First-principles data

Ti5CuAl4 in #123 was studied in SCAN, where its density of states within about 0.2 eV of the Fermi level equals 0.757 states/eV per atom.
Cu2GeSSe2 in Cmc21 was studied in PET-OMat-S (machine-learned potential) (remark: without LO-TO splitting), where its top optical phonon equals 299 cm⁻¹.
Within PBEsol, W2CoIr3 in #166 (remark: not the ground state) is found to have a lowest optical phonon at the zone centre (negative if imaginary) of -114.7 cm⁻¹.
Within r2SCAN, ZrRhPt in #194 is found to have a density of 13.04 g/cm³, a mean distance to the nearest neighbour of 2.673 Å, a lattice constant a of 4.549 Å, a lattice constant c of 5.530 Å and a mean distance from the Zr site to its 11 nearest neighbours of 2.838 Å.
Within r2SCAN+SOC, ZrPdIn5 in #123 is found to have an energy of formation of -0.3 eV per atom.
Within r2SCAN+D3(BJ), Mg2V2IBr7 in Cm (remark: not the ground state) is found to have an energy of formation of -1.6 eV per atom.
Pb5C4Ge in #119 was studied in MS-B86bl, where its volume equals 21 Å³ per atom.
LiAlSiO4 in #82 was studied in vdW-DF-cx, where its mean electron mass equals 0.48 electron masses.
Within r2SCAN+D3(BJ), K2SiP2 in #72 is found to have a volume of 26 Å³ per atom.
InGaAlPAs2 in #8 was studied in LDA, where its energy of mixing from Ga2AlPAs2 and In2AlPAs2 in the Cm structure equals 2.001 meV/atom.
InGa2Al3P6 in #115 (at a pressure of 1 GPa) was studied in PBEsol+D3, where its volume equals 21 Å³ per atom.
Within PBEsol, Mg2Cd3S5 in #160 (at a pressure of 0.5 GPa) is found to have a theoretical smallest direct gap of 1.604 eV.
Within HSE06, LiZnSO4F in #15 is found to have an energy of formation of -1.9 eV per atom.
h-TiAl2 was studied in r2SCAN-L, where its density of states within about 0.2 eV of the Fermi level equals 0.426 states/eV per atom.
GeSi3 in #115 ((001) plane strained biaxially by +1.5%, remaining dimensions unchanged) was studied in optPBE-vdW, where its theoretical smallest direct gap equals 0.744 eV.
Within LDA, HfTiCu in #107 (uniaxial strain ε = +3% along [100]) is found to have a density of states within about 0.2 eV of the Fermi level of 0.651 states/eV per atom and a mean Fermi velocity of 3.200 10⁵ m/s.